With DFT (r2SCAN), we obtain for MgPb2ZnTe4 [R3m, No. 160] (keeping the MgHg2ZnTe4 lattice) (remark: without LO-TO splitting) a highest zone-center phonon frequency of 307 cm⁻¹.

Calculations on In2ZrF6 [C2/m] (-1% uniaxial strain along [100]) with r2SCAN+SOC yield a volume of 19.2 Å³ per atom.